Simulation summary

gaseous HfBr4⁺, doublet, cation of: hafnium tetrabromide
functional: ωB97X-D3(BJ)
shortest distance from the central hafnium atom to a ligand bromine atom: 2.409 Å
longest Hf(center)–Br(ligand) distance: 2.530 Å
smallest Br–Hf–Br valence angle: 71 deg
maximum bond angle θ(Br-Hf-Br): 116 deg